DFT results

ZnSe:As (F-43m, N_As = 6.9×10²⁰ cm⁻³, 3.12% of Se sites), periodic array of neutral dopants, at the undoped r2SCAN lattice, no spin-orbit coupling
functional: TASK on r2SCAN geometries
remark: the same calculation in HSE06 missed its lab check
optical band gap widening of the undoped host with the same number of holes in the rigid-band model: 0.273 eV
optical effective mass of the undoped host at the same hole concentration in the rigid-band approximation: 0.694 m_0
unscreened free-carrier plasma energy from rigid emptying of the undoped host's valence bands to the same hole concentration: 1.17 eV

CdTe:P (F-43m, N_P = 2.3×10²⁰ cm⁻³, 1.56% of Te sites), periodic array of neutral dopants, at the undoped r2SCAN+rVV10 lattice, no spin-orbit coupling
functional: LAK on r2SCAN geometries
remark: the same calculation in HSE06 missed its lab check
optical band gap widening of the undoped host with the same number of holes in the rigid-band model: 0.164 eV
optical effective mass of the undoped host at the same hole concentration in the rigid-band approximation: 0.604 m_0
unscreened free-carrier plasma energy from rigid emptying of the undoped host's valence bands to the same hole concentration: 0.718 eV

R3m γ-InSe with 2% Zn_In (Zn concentration 3.4×10²⁰ cm⁻³), bulk layered crystal, periodic array of neutral dopants, site beside 3 Se and 1 In (in its layer's lower half, along z), at the undoped r2SCAN+rVV10 lattice, site symmetry 3m, no spin-orbit coupling
functional: LAK on r2SCAN+rVV10 geometries
remark: the same calculation in HSE06 missed its lab check; another form is close in energy, and other methods may prefer it
optical band gap widening of the undoped host with the same number of holes in the rigid-band model: 0.460 eV
optical effective mass of the undoped host at the same hole concentration in the rigid-band approximation: 0.504 m_0
unscreened free-carrier plasma energy from rigid emptying of the undoped host's valence bands to the same hole concentration: 0.964 eV

R3m-phase InGaZnO₄ doped on the Zn site at Ti/(Ti + Zn) = 25 at.% (3.1×10²¹ Ti atoms/cm³), crystal with Ga and Zn in separate layers, periodic array of neutral dopants, at the undoped r2SCAN lattice, site symmetry m, no spin-orbit coupling
functional: TASK on r2SCAN geometries
remark: the same calculation in HSE06 missed its lab check; another form is close in energy, and other methods may prefer it; dopant states pin the Fermi level, so the carrier count is an estimate
absorption-edge blueshift of the pristine host in the rigid-band approximation (RBA) at equivalent electron doping: 1.779 eV
rigid-band electron optical effective mass of the undoped host at equal carrier density: 0.636 m_0
bare plasma energy for the same number of electrons in the rigid bands of the undoped host: 2.40 eV